| Compound | Space group | System | Method | Remark | Surface energy γ [J m-2] |
|---|---|---|---|---|---|
| PuAl<sub>4</sub> (100) surface | No. 74 | thickness t = 8.8 Å | GGA-PBEsol | not the ground state | 1.36 |
| Hf<sub>3</sub>ZnO (110) surface | No. 63 | thickness t = 6.4 Å | r²SCAN | - | 2.06 |
| Ni3Cu | R-3m | (11-20) surface, 4.9 Å film | MEAM (force field) | - | 1.83 |
| Ru3CuAl8 | Immm | (010) surface, 12.5 Å film | GGA-PBEsol | - | 1.73 |
| ScWO<sub>4</sub> (010) surface | No. 65 | thickness t = 10.4 Å | GGA-PBEsol | - | 0.68 |
| pentavanadium trisilicide (V<sub>5</sub>Si<sub>3</sub>) | No. 140 | (101) face, thickness t = 8.4 Å | r²SCAN | - | 2.45 |
| γ-manganese dioxide (001) surface | No. 12 | thickness t = 19.6 Å | HSE | not the ground state | 0.88 |
| Nb<sub>2</sub>W<sub>6</sub>Mo<sub>3</sub> (110) surface | No. 12 | thickness t = 13.2 Å | GGA-PBEsol | - | 3.41 |
| PtBiSb (001) surface | No. 198 | thickness t = 6.6 Å | r²SCAN | - | 0.67 |
| triuranium octoxide (U<sub>3</sub>O<sub>8</sub>) | No. 65 | (100) face, thickness t = 10.4 Å | SevenNet-l3i5 (machine-learned potential) | - | 0.53 |
| InSnSb (11-20) surface | No. 160 | thickness t = 6.3 Å | mBEEF | doubtful: it includes the strain energy of another functional's geometry | 0.29 |
| La<sub>4</sub>Sc (101) surface | No. 139 | thickness t = 3.6 Å | DFT-LDA | doubtful: it includes the strain energy of another functional's geometry | 1.13 |